First-principles data

Calculations on a Cr atom occupying a Fe lattice site (site 1 of 3) in Ni₂PdPt₃Fe₆ (P4/mmm) (dopant: Cr, 16.7%) with mBEEF yield a mean density of states in a window of roughly ±0.4 eV centred on E_F of 0.687 states/eV per atom, a spin polarisation near the Fermi level of -30.68 %, a net spin magnetic moment per cell of 20.12 μB and a largest single-site spin moment (m_max) of 3.150 μB.

With HSE06+D3(BJ), we obtain for a 2D sheet of WSeTe (C2/m) (4-layer) a calculated band gap E_g of 0.00 eV.

With HSE06, we obtain for a (0001) film of Co3Zn2Ge2 (about 13 Å thick (on the ordered crystal's own axes)) a work function of 3.93 eV.

Calculations on O substituting for H (site 1 of 3) in FrRb4H5 (Immm) (1 in 15) with r2SCAN+D4 yield a substitution energy of -1.31 eV.

Calculations on W₄Nb₅ (I4/mmm) with HSE06 yield a calculated band gap E_g of 0.00 eV.

Calculations on Zn substituting for Cu (next to 8 Al and 2 Ru) in RuIrCu2Al8 (P422) (1 in 8) with r2SCAN+rVV10 yield a substitution energy of 0.43 eV.

With vdW-DF-cx, we obtain for a (010) slab of Sc₆Te₂Se (C2/m) (7.6 Å thick film) a work function of 2.61 eV.

Calculations on PtMg₂Sr (Cmcm) with r2SCAN yield a calculated band gap E_g of 0.00 eV.